Calculated properties

Crystal; Space group; Case; Method; Remark; Result
monoclinic HfO2; P21/c; Sn on Hf's site, net spin 0 μB at charge 0 and 1 μB at charge -1; r²SCAN; "one charge is never the lowest (negative U); such values missed their lab check"; "reorganisation energy λ for q = 0, starting at the q = -1 equilibrium geometry 1.21 eV; Huang–Rhys S of the final charge state 0 after a vertical transition at the geometry of charge state -1 22; effective vibrational energy ħΩ of the charge 0 state along the 0/-1 configuration coordinate 50 meV; effective vibrational energy ħΩ of the charge -1 state along the 0/-1 configuration coordinate 40 meV"
Nb6 cluster on W(110); -; prior to any reaction with the substrate; r2SCAN+rVV10; this method missed its lab check; energy of the heaped or upright form less the flat-lying form 1.72 eV
acid dissociation [In(C3H3O4)(H2O)5]²⁺ ⇌ [In(C3H2O4)(H2O)4]⁺ + H2O + H⁺ in water; -; ligand, in any protonation state: malonate; r2SCAN-D4/SMD//B3LYP-D4 with 12 explicit outer waters; "the same calculation in ωB97M-V/SMD missed its lab check; the method's mean absolute error on like measurements is 2.6 log units"; dissociation constant (pKa, 25 °C) -0.7
α-aluminium oxide; -; P_Al, charge -3, spin 1/2, about C1 symmetry, nucleus: O with 3 Al at 1.78 to 1.92 Å and 1 P at 1.94 Å, 1.94 Å from the atom with the most spin; r2SCAN on HSE06 geometries; "this charge is never the stable one; in a test radical the isotropic part was over 25% off the all-electron value"; "a_iso(¹⁷O) -31.3 MHz; ¹⁷O anisotropic hfi parameter (A∥ − a)/2 -8.88 MHz"
gas-phase ion-pair formation e⁻ + Zn(CH2Ph)Cl → ZnCl⁻ + CH2Ph⁺ + e⁻; -; -; ωB97M-V//ωB97X-D3(BJ); not checked against measurements; 0 K thermochemical limit for the reaction 7.65 eV
gas-phase dissociative electron attachment e⁻ + Ir(dmae)2 → Ir(dmae)⁻ + dmae; -; dmae: 2-dimethylaminoethoxo; r2SCAN-D4//ωB97X-D3(BJ); "not checked against measurements; a ground state's spin is unsure"; 0 K thermochemical limit for the reaction 4.83 eV
carbon; Fd-3m; C_i–C_i, charge +1, spin 1/2, about C2h symmetry, nucleus: C with 3 C at 1.33 to 1.35 Å, part of the defect and with the most spin, mean of 2 alike; HSE06; -; "isotropic ¹³C hyperfine coupling constant 19.0 MHz; ¹³C anisotropic hyperfine parameter b (A∥ = a + 2b) 36.3 MHz; N↑ − N↓ in the atom's Voronoi cell 0.297 electrons; local s-channel spin population (PAW-sphere projection) 0.009 electrons; site-projected net spin of p character (PAW sphere) 0.192 electrons"
clean amorphous InGaZnO4 surface; -; "N atom (bonded to 2 C and Si, and to Ga of the surface; one of 2 alike) of intact adsorbed SiH(NMe2)3, 0.86 nm⁻² coverage"; r2SCAN on r2SCAN+rVV10 geometries; "one small patch, and a learned potential made the glass; at best metastable, as a reacted form is lower; a bond of the surface opens"; "ground-state Bader charge of N -1.40 e; atoms-in-molecules (AIM) charge on N with the core vacancy present and its charge counted -1.27 e; increase in the adsorbate's Bader electron population with the core hole (an overestimate of the charge transfer) 0.25; full span of initial-state N 1s XPS shifts within the set of like atoms (highest − lowest) 0.16 eV"
NH2 neutral loss (HfF3(NH2)⁻ → HfF3⁻, gas phase); -; -; ωB97M-V//ωB97X-D3(BJ); not checked against measurements; reaction energy for dissociation at 0 K 3.47 eV
4-atom cluster of silver on an α-cristobalite SiO2(101) slab terminated with 4.9 single silanols nm⁻²; -; prior to any reaction with the substrate; HSE06+D3(BJ)//r2SCAN+rVV10; "the same calculation in r2SCAN+rVV10 missed its lab check; may include a change of the surface itself"; energy of the heaped or upright form less the flat-lying form -0.01 eV
C–H bond scission of adsorbed CH to C* and H* on Ru(10-15); -; -; rev-vdW-DF2; -; "C-H bond length in the transition state (breaking bond) 1.57 Å; imaginary frequency of the transition state (magnitude, rigid slab) 895 cm-1; net charge on the adsorbate at the saddle point (Bader partitioning) -0.71 e; zero-point energy contribution to the forward activation barrier -0.13 eV"
gaseous CoCp(CO)(N2)⁺; -; doublet, cation of: carbonyl(cyclopentadienyl)(dinitrogen)cobalt; PBE0-D3(BJ)//ωB97X-D3(BJ); -; ΔE_elec (quartet − doublet) 0.52 eV
BAs; F-43m; coherent twin boundary on (111), a rotation twin, under 2% compressive biaxial strain in the plane, repeated every 36 Å; HSE06 on r2SCAN geometries; not checked against measurements; calculated energy gap Eg of the pristine crystal (no fault) 1.695 eV
Si0.5Ge0.5(100)-(2×1), with one H on each dimer atom versus amorphous SiO2 with 4.1 OH per nm²; -; initial uptake of HfCl4 with no inhibitor, partial pressure of the precursor: 10 Pa; transition-state theory on HSE06-D3(BJ)//r2SCAN+rVV10 (no better than guessing on published processes); "r2SCAN+rVV10 missed its lab check on sticking probabilities; first steps on ideal surfaces, not a film's selectivity; one patch of a glass that a learned potential made; the limits are for a further step that takes 1 s or no time; the slab has a lower form; this approach missed its lab check on selectivity"; "lower limit of [log10 R_uptake(H-terminated SiGe) − log10 R_uptake(SiO2)] at 150 °C -12.2; lower limit of [log10 R_uptake(H-terminated SiGe) − log10 R_uptake(SiO2)] at 250 °C -10.5; lower limit of [log10 R_uptake(H-terminated SiGe) − log10 R_uptake(SiO2)] at 350 °C -9.3; upper limit at 150 °C of the common logarithm of the rate of uptake on SiGe with H termination normalised to that on SiO2 -9.9; upper limit at 250 °C of the common logarithm of the rate of uptake on SiGe with H termination normalised to that on SiO2 -8.9; upper limit at 350 °C of the common logarithm of the rate of uptake on SiGe with H termination normalised to that on SiO2 -8.1"
hydroxylated anatase TiO2 (001) facet with 4.7 singly coordinated OH groups per nm²; -; "surface Ti atom (bonded to 6 O; 1.5 Å below the adsorbate-free surface's top heavy atom) beside the adsorbed product of the step O-TiCl3* + H2O → O-TiCl2(OH)* + HCl (earlier: TiCl4 binds at O-H and loses Cl as HCl), 0.78 nm⁻² coverage"; HSE06 ΔSCF on r2SCAN+rVV10 geometries; "its lab check passed, but had no case like this; the real surface's full reconstruction is left out; the product may have lower forms; less sure for a transition metal in a compound"; Ti 2p3/2 binding energy shift relative to the substrate peak 0.09 eV
the gas-phase dissociative electron attachment e⁻ + BH2(SiMe3) → BH(SiMe3) + H⁻; -; -; B2GP-PLYP-D3(BJ)//ωB97X-D3(BJ); not checked against measurements; 0 K thermochemical limit for the reaction 3.69 eV
gaseous SiH3Me; -; name: methylsilane; binary-encounter-Bethe (BEB) theory on Hartree-Fock orbitals with an ωB97M-V threshold; not checked against measurements; "maximum total electron-impact ionization cross section 7.31 Å²; electron ionization (EI) cross-section peak energy 66 eV"
interfacial Cl in the Ru(0001)/β-Si3N4(0001) coincidence-lattice supercell; -; Ru replaced by a solute atom 0.7 Å from the interface, coverage one solute per 1.58 nm², 25 and 3 surface cells matched, relative rotation 30°, Si3N4 strained 2.6% and 2.6%; r²SCAN; "not checked against measurements; an idealized interface, with no sites tried inside the Si3N4"; energy of the segregated solute minus that of the solute on a substitutional site in bulk Ru -2.11 eV
Si–N bond cleavage by F⁻ in the silicon nitride cluster model Si(NHSiH3)2(NH2)-NH2 in aqueous solution; -; microsolvated by 3 extra waters, 1 mol/L etchant, associative route; PBE0-D3(BJ)/SMD//B3LYP-D4; this method missed its lab check; "G_rel of the reactant complex (RC) at 25 °C, with the infinitely separated reactants set to zero 20.0 kJ/mol; ΔG_TS1 relative to the sum of the isolated reactants (Si–F bond making, T = 25 °C) 58.5 kJ/mol; ΔG of the first intermediate (adduct) vs. separated reactants at 25 °C 47.8 kJ/mol; Gibbs free energy change from the separated reactants to the second intermediate, an adduct, at 25 °C 32.9 kJ/mol; ΔG(TS3, Si–N cleavage) vs. separated reactants at 25 °C 60.7 kJ/mol; G(product complex) − G(separated reactants) at 25 °C 2.4 kJ/mol"
amorphous InZnO_x (In/Zn = 1/3); -; O atom (bonded to 2 In and 1 Zn at 1.92 to 2.15 Å), undefected host, quenched structure no. 1; HSE06 on r2SCAN geometries; "such values missed their lab check; a learned potential made the glass"; ¹⁷O NMR quadrupolar coupling parameter C_Q 3.68 MHz
aqueous [Mg(C6H4O2)(H2O)4] complex; -; "octahedral, singlet, ligand bound by 2 phenolic O; ligand, in any protonation state: catecholate"; B3LYP-D4/C-PCM with no outer waters; -; highest normal-mode frequency (harmonic) 3846 cm-1
the reaction NO* → N* + O* on Ir(111) precovered with 9.7 O per nm²; -; 1.03 nm² cell; RPBE//rev-vdW-DF2; "the layer rearranges into a higher form than its reference, and a lower one may exist; the barrier may be too high, as the path starts above the reactants' lowest state; the search may have missed a lower arrangement of the layer"; "transition-state energy relative to the adsorbed reactant 2.56 eV; reverse activation energy relative to the separately adsorbed products 1.20 eV"
a-Ta2O5 (4.7 OH/nm²); -; bis(cyclopentadienyl)ruthenium adsorbed, at a gas pressure of 10 Pa, in a 1.27 nm² simulation cell; transition-state theory on optB88-vdW//r2SCAN+rVV10; "not checked against measurements; one patch of a glass that a learned potential made; the slab has a lower form"; log10 of the equilibrium fractional coverage by the intact molecule at 250 °C, ignoring reactions -2.0
clean (100) surface of TiN; -; "reaction Ru(EtCp)(dmpd) → C14H19Ru* + H* (by C-H scission, on the surface's metal atoms; Ru(EtCp)(dmpd) = (2,4-dimethylpentadienyl)(ethylcyclopentadienyl)ruthenium), at a gas pressure of 10 Pa, in a 1.16 nm² simulation cell"; transition-state theory on r2SCAN+rVV10; "this method missed its lab check on sticking probabilities; its electronic state is in doubt"; "activation energy for reaction out of the adsorbed state from the Arrhenius equation at 250 °C 1.50 eV; log10(ν / s⁻¹) of the reaction out of the adsorbed state at 250 °C 12.7; base-10 logarithm of the unimolecular rate constant from the adsorbed state in s⁻¹ at 250 °C -1.8; log10(k_rev/s⁻¹) at 250 °C 2.1; base-10 logarithm of the reactive sticking coefficient, 250 °C -9.1"